GGA-PBEsol run on 12.5% Ce-substituted polar orthorhombic HfO2 (Pca21) with layer-by-layer dopant filling of adjacent cation planes normal to a, stress-free, Hf28Ce4O64 cell, lowest unconstrained path found for polarization reversal in 32 formula units (remark: not checked against measurements) finished: barrier height for polarization switching = 55.2 meV per formula unit
HSE06 on r²SCAN+rVV10 geometries run on polar orthorhombic (Pca21) Hf0.5Zr0.5O2 with Sc on 12.5% of the cation sites and Nb on 12.5% of the cation sites, stress-free, one quasi-random Hf12Zr12Sc4Nb4O64 cell, uniform polarization reversal with oxygen crossing the cation planes, through Pbcm (remark: not checked against measurements) finished: barrier height for polarization switching = 160.5 meV per formula unit
DFT-LDA run on charge-compensated wurtzite Ga0.75Sc0.25N with 2.08% of the cation sites and 2.08% of the N sites vacant, stress-free, one quasi-random Ga35Sc12N47 cell, uniform polarization reversal through the layered hexagonal structure (remark: not checked against measurements) finished: barrier height for polarization switching = 231.5 meV per formula unit, energy of the switched state relative to the initial state, with the dopant sites unchanged = 6.6 meV per formula unit
HSE06 on r²SCAN+rVV10 geometries run on polar orthorhombic ZrO2 (space group 29) with a cation-site Sn fraction of 6.25%, stress-free, one quasi-random Zr30Sn2O64 cell, lowest unconstrained path found for polarization reversal in 32 formula units (remark: not checked against measurements; the saddle is unconfirmed) finished: barrier height for polarization switching = 31.3 meV per formula unit
DFT-LDA run on polar orthorhombic (Pca21) ZrO2 with Gd on 6.25% of the cation sites and compensating vacancies on 1.56% of the O sites, (111) film at +1% biaxial strain, one quasi-random Zr30Gd2O63 cell, uniform polarization reversal with the polar and spacer layers swapping roles (remark: not checked against measurements) finished: barrier height for polarization switching = 13.1 meV per formula unit, energy of the switched state relative to the initial state, with the dopant sites unchanged = 3.9 meV per formula unit, Ps = ΔP/2 along the c axis = 46.4 μC cm⁻²
DFT-LDA run on wurtzite AlN alloyed with Gd at 8.33% of the cation sites, (0001) film at +3% biaxial strain, one quasi-random Al44Gd4N48 cell, lowest unconstrained path found for polarization reversal in 48 formula units (remark: not checked against measurements) finished: barrier height for polarization switching = 62.1 meV per formula unit
HSE06 on r²SCAN+rVV10 geometries run on wurtzite GaN with Y on 33.3% of the cation sites, (0001) film at 0% biaxial strain, one quasi-random Ga32Y16N48 cell, uniform polarization reversal through the layered hexagonal structure (remark: not checked against measurements) finished: barrier height for polarization switching = 326.0 meV per formula unit
HSE06 on r²SCAN+rVV10 geometries run on polar orthorhombic HfO2 (space group 29) with a cation-site Ce fraction of 6.25%, (001) film at -1% biaxial strain, one quasi-random Hf30Ce2O64 cell, uniform polarization reversal with the polar and spacer layers swapping roles (remark: not checked against measurements) finished: barrier height for polarization switching = 67.9 meV per formula unit
GGA-PBEsol run on Pca2₁ Hf0.5Zr0.5O2 with 12.5% La on cation sites and 6.25% F on anion sites, stress-free, one quasi-random Hf14Zr14La4O60F4 cell, uniform polarization reversal through the tetragonal structure (remark: not checked against measurements; the tetragonal structure is distorted) finished: barrier height for polarization switching = 43.8 meV per formula unit, energy of the switched state relative to the initial state, with the dopant sites unchanged = 29.4 meV per formula unit, Ps = ΔP/2 along the c axis = 41.1 μC cm⁻²
DFT-LDA run on polar orthorhombic Hf0.5Zr0.5O2 (space group 29) with a cation-site Si fraction of 6.25%, (111) film at -1% biaxial strain, one quasi-random Hf15Zr15Si2O64 cell, uniform polarization reversal through the tetragonal structure (remark: not checked against measurements; the tetragonal structure is distorted) finished: barrier height for polarization switching = 25.6 meV per formula unit, energy of the switched state relative to the initial state, with the dopant sites unchanged = 11.4 meV per formula unit, Ps = ΔP/2 along the c axis = 46.9 μC cm⁻²
r²SCAN+rVV10 run on wurtzite ZnO alloyed with Mg at 33.3% of the cation sites, stress-free, one quasi-random Zn32Mg16O48 cell, lowest unconstrained path found for polarization reversal in 48 formula units (remark: not checked against measurements; its saddle is one of uniform reversal) finished: barrier height for polarization switching = 51.1 meV per formula unit
r²SCAN+rVV10 run on polar orthorhombic (Pca21) HfO2 with La on 12.5% of the cation sites and Nb on 12.5% of the cation sites, stress-free, one quasi-random Hf24La4Nb4O64 cell, lowest unconstrained path found for polarization reversal in 32 formula units (remark: not checked against measurements) finished: barrier height for polarization switching = 4.0 meV per formula unit
HSE06 on r²SCAN+rVV10 geometries run on polar orthorhombic (Pca21) HfO2 with Lu on 3.12% of the cation sites and Nb on 3.12% of the cation sites, stress-free, one quasi-random Hf30LuNbO64 cell, uniform polarization reversal through the tetragonal structure (remark: not checked against measurements) finished: barrier height for polarization switching = 70.9 meV per formula unit
DFT-LDA run on Ca-doped polar orthorhombic (Pca2_1) HfO2 with Ca on 3.12% of cation sites, compensating vacancies on 1.56% and uncompensated vacancies on 1.56% of the O sites, stress-free, one quasi-random Hf31CaO62 cell, uniform polarization reversal with the polar and spacer layers swapping roles (remark: not checked against measurements) finished: barrier height for polarization switching = 66.4 meV per formula unit, energy of the switched state relative to the initial state, with the dopant sites unchanged = 19.5 meV per formula unit, Ps = ΔP/2 along the c axis = 56.0 μC cm⁻²
r²SCAN+rVV10 run on polar orthorhombic (Pca21) ZrO2 with Ca on 9.38% of the cation sites and compensating vacancies on 4.69% of the O sites, stress-free, one quasi-random Zr29Ca3O61 cell, lowest unconstrained path found for polarization reversal in 32 formula units (remark: not checked against measurements; the polar phase is strongly distorted) finished: barrier height for polarization switching = 64.2 meV per formula unit
HSE06 on r²SCAN+rVV10 geometries run on wurtzite GaN alloyed with Lu at 16.7% of the cation sites, (0001) film at +3% biaxial strain, one quasi-random Ga40Lu8N48 cell, lowest unconstrained path found for polarization reversal in 48 formula units (remark: not checked against measurements) finished: barrier height for polarization switching = 76.0 meV per formula unit
r²SCAN run on polar orthorhombic (Pca21) ZrO2 with Co on 3.12% of the cation sites and compensating vacancies on 1.56% of the O sites, stress-free, one quasi-random Zr31CoO63 cell, uniform polarization reversal with oxygen crossing the cation planes, through Pbcm (remark: not checked against measurements) finished: barrier height for polarization switching = 135.2 meV per formula unit, energy of the switched state relative to the initial state, with the dopant sites unchanged = 0.0 meV per formula unit, Ps = ΔP/2 along the c axis = 67.1 μC cm⁻²
r²SCAN run on polar orthorhombic (Pca21) Hf0.5Zr0.5O2 with Sc on 12.5% of the cation sites and compensating vacancies on 3.12% of the O sites, stress-free, one quasi-random Hf14Zr14Sc4O62 cell, lowest unconstrained path found for polarization reversal in 32 formula units (remark: not checked against measurements) finished: barrier height for polarization switching = 22.8 meV per formula unit
GGA-PBEsol run on polar orthorhombic (Pca21) Hf0.5Zr0.5O2 with Al on 6.25% of the cation sites and compensating vacancies on 1.56% of the O sites, (001) film at -3% biaxial strain, one quasi-random Hf15Zr15Al2O63 cell, uniform polarization reversal through the tetragonal structure (remark: not checked against measurements) finished: barrier height for polarization switching = 67.1 meV per formula unit, energy of the switched state relative to the initial state, with the dopant sites unchanged = 39.8 meV per formula unit, Ps = ΔP/2 along the c axis = 54.9 μC cm⁻²
r²SCAN+rVV10 run on polar orthorhombic (Pca21) Hf0.5Zr0.5O2 with Mn on 3.12% of the cation sites and compensating vacancies on 1.56% of the O sites, stress-free, one quasi-random Zr16Hf15MnO63 cell, lowest unconstrained path found for polarization reversal in 32 formula units (remark: not checked against measurements) finished: barrier height for polarization switching = 47.0 meV per formula unit
HSE06 on r²SCAN+rVV10 geometries run on wurtzite Al0.75Sc0.25N with Be on 4.17% of the cation sites and O on 4.17% of the anion sites, stress-free, one quasi-random Al34Sc12Be2N46O2 cell, lowest unconstrained path found for polarization reversal in 48 formula units (remark: not checked against measurements) finished: barrier height for polarization switching = 63.0 meV per formula unit
r²SCAN run on polar orthorhombic (Pca21) HfO2 with Sr on 3.12% of the cation sites and compensating vacancies on 1.56% of the O sites, (111) film at -1% biaxial strain, one quasi-random Hf31SrO63 cell, uniform polarization reversal through the tetragonal structure (remark: not checked against measurements; the tetragonal structure is distorted) finished: barrier height for polarization switching = 67.7 meV per formula unit, energy of the switched state relative to the initial state, with the dopant sites unchanged = 34.3 meV per formula unit, Ps = ΔP/2 along the c axis = 49.6 μC cm⁻²
r²SCAN+rVV10 run on calcium- and silicon-codoped wurtzite Al0.67Sc0.33N, with 4.17% and 4.17% of cation sites occupied, respectively, stress-free, one quasi-random Al28Sc16Si2Ca2N48 cell, lowest unconstrained path found for polarization reversal in 48 formula units (remark: not checked against measurements) finished: barrier height for polarization switching = 58.2 meV per formula unit
GGA-PBEsol run on polar orthorhombic (Pca21) Hf0.5Zr0.5O2 with Ba on 3.12% of the cation sites and compensating vacancies on 1.56% of the O sites, stress-free, one quasi-random Zr16Hf15BaO63 cell, uniform polarization reversal with the polar and spacer layers swapping roles (remark: not checked against measurements) finished: barrier height for polarization switching = 60.3 meV per formula unit, energy of the switched state relative to the initial state, with the dopant sites unchanged = 25.5 meV per formula unit, Ps = ΔP/2 along the c axis = 49.2 μC cm⁻²